* Ca2Mn2O2SeS [Cm, monoclinic]: r2SCAN hole eff. mass (3° from bc-plane normal) 2.2 m_e, hole effective mass at 3° from the c axis 3.5 m_e, hole effective mass along the b axis 4.9 m_e
* C5H4LiNO3S [P-1, triclinic]: r²SCAN+rVV10 effective mass of holes at an angle of 13° to [101] 15 m_e, effective mass of holes at an angle of 23° to [10−1] 30 m_e
* Ni3(SeO3)3·H2O [P-1, triclinic]: r²SCAN+U effective mass of holes at 6° to the ab-plane normal 12 m_e, hole effective mass at 18° from the normal to the ac plane 43 m_e
* BaCd2AsP [P3m1, trigonal]: r²SCAN+rVV10 ab-plane hole mass 0.31 m_e, m_h* (∥ c) 0.69 m_e
* LiMgCrF6 [P-31c, trigonal]: r²SCAN+U ab-plane hole mass 27 m_e, m_h* (∥ c) 17 m_e
* K2(OH)Cl [P2_1/m, monoclinic]: r2SCAN hole effective mass along the b axis 12 m_e
* MgAl2Te4 [I-4]: r²SCAN+rVV10 ab-plane hole mass 1.0 m_e, m_h* (∥ c) 0.91 m_e
* KCaScCl6 [P-31c]: r²SCAN+rVV10 ab-plane hole mass 20 m_e, m_h* (∥ c) 3.2 m_e
* C24H44Cu2O10 [P-1, triclinic]: r²SCAN+rVV10 m_h* along a 39 m_e
* RbBa(NH2)3 [C2/c, monoclinic]: r2SCAN effective mass of holes at 3° to the ab-plane normal 2.2 m_e, hole effective mass along the b axis 12 m_e, effective mass of holes at 3° to the a-axis 18 m_e
* C16H6F10N2 [P-1, triclinic]: r²SCAN+rVV10 effective mass of holes at an angle of 14° to [01−1] 1.7 m_e, effective mass of holes at an angle of 24° to [111] 2.7 m_e, effective mass of holes at an angle of 17° to [1−10] 6.9 m_e
* Ba3NbP3O [Pnma, orthorhombic]: r²SCAN+rVV10 m_h* (∥ c) 0.60 m_e, m_h* along a 0.97 m_e, hole effective mass along the b axis 3.4 m_e
* AgSb(SO4)2 [R-3]: r2SCAN ab-plane hole mass 4.0 m_e, m_h* (∥ c) 4.9 m_e
* NaTi4O8 [P-1, triclinic]: r²SCAN+U hole mass m_h at 6° off the b-axis 3.7 m_e, hole effective mass at 5° from the c axis 7.4 m_e
* CuMn(SeO4)2 [C2/m, monoclinic]: r²SCAN+U hole effective mass along the b axis 3.3 m_e, m_h* (∥ c) 9.6 m_e
* K3FeAs2O6 [P-3m1]: r²SCAN+U ab-plane hole mass 1.3 m_e, m_h* (∥ c) 2.0 m_e
* ZnCr2(PO4)2 [C2/c, monoclinic]: r²SCAN+U hole effective mass along the b axis 6.6 m_e
* Cd2SnAs4 [Pnma]: r²SCAN+rVV10 m_h* along a 0.18 m_e, m_h* (∥ c) 0.79 m_e, hole effective mass along the b axis 0.98 m_e
* CsRbPtS2 [Imm2, orthorhombic]: r²SCAN+rVV10 m_h* along a 0.82 m_e, hole effective mass along the b axis 1.1 m_e, m_h* (∥ c) 2.9 m_e
* K2Al2O(PO4)2 [P-1, triclinic]: r2SCAN effective mass of holes at an angle of 10° to [1−11] 3.5 m_e, effective mass of holes at an angle of 16° to [111] 6.1 m_e, hole eff. mass (31° from bc-plane normal) 9.3 m_e
* VSbO2F6 [P-1, triclinic]: r²SCAN+rVV10 [10−1] hole mass 6.2 m_e, hole mass m_h at 4° off the b-axis 49 m_e
* Ta4Ni5Sn5 [I-4, tetragonal]: r2SCAN ab-plane hole mass 2.9 m_e, m_h* (∥ c) 0.92 m_e
* Li2NdReN4 [Pmn2_1, orthorhombic]: r2SCAN hole effective mass along the b axis 0.75 m_e, m_h* along a 0.82 m_e, m_h* (∥ c) 6.1 m_e
* Sr2AcPaSb4 [P2/m]: r²SCAN+rVV10 effective mass of holes at an angle of 11° to [101] 0.21 m_e, hole effective mass along the b axis 0.63 m_e, effective mass of holes at an angle of 11° to [10−1] 1.3 m_e